First-principles data

formula  case  method  remark  result
antipolar Pbca phase of ZrO2 with Ge and Ce substituted on 6.25% and 6.25% of the cation sites, respectively  cell and ions relaxed to zero stress, single Zr28Ge2Ce2O64 SQS cell  HSE06 on r²SCAN+rVV10 geometries  not checked against measurements  calculated band gap (counting any defect levels) 3.83 eV
amorphous In-Zn-O (In:Zn = 5:1) containing one interstitial N2 molecule  -  HSE06 (relaxed in HSE06)  a learned potential made the glass; not checked against measurements; a lower hop is often missed; one hop doesn't show how mobile it is  N2 migration barrier standard deviation (lowest single hop per site, over sites next to voids, defect charge 0) 0.83 eV